Calculated properties

| compound | system | theory | remark | principal ¹⁷⁷Hf hyperfine value (smallest in size) [MHz] | principal ¹⁷⁷Hf hyperfine value (middle in size) [MHz] | principal ¹⁷⁷Hf hyperfine value (largest in size) [MHz] |
|---|---|---|---|---|---|---|
| monoclinic HfO2 | substitutional La impurity at the Hf site neighboring a substitutional N impurity at the O site, charge -1, spin 1/2, on the O site with 4 Hf at a mean 2.20 Å, about C1 symmetry, nucleus: Hf with 6 O at 2.04 to 2.29 Å and 1 N at 2.22 Å, 2.22 Å from the atom with the most spin | HSE06 | this charge is never the stable one; the isotropic part lacks core polarization | -9.37 | -12.6 | -13.4 |